At the rev-vdW-DF2 level, the band of the torsion of CH3 bonded to N (one mode per cell) at the reacting site after the step N-H* + Hf(NEtMe)4 → N-Hf(NEtMe)3* + HNEtMe on NH$_{2}$-terminated α-cristobalite SiO$_{2}$(101) (4.9 NH$_{2}$/nm²) (1.6 nm² cell) (remark: not checked against measurements; one of several forms of this termination; the product may have lower forms) shows an IR intensity per cell with the field normal to the surface of 2.3 km/mol. According to DFT (PBEsol), the band of the symmetric N-H stretch of weakly hydrogen-bonded NH2 bonded to Si (2 modes per cell) at the reacting site before the step N-H* + SiMe2(NMe2)2 → N-SiMe(NMe2)2* + CH4 on (0001) surface of β-Si$_{3}$N$_{4}$ bearing 6.0 NH$_{2}$ and 6.0 NH per square nanometer (1.5 nm² cell) (remark: not checked against measurements) has an IR intensity per cell with the field normal to the surface of 3.9 km/mol.